Computed values

We ran r²SCAN on trigonal Ir2SrP2 in No. 154 and found that its crystallographic density Dx is 9.54 g cm⁻³ and its crystal binding energy relative to isolated atoms is 5.60 eV atom⁻¹.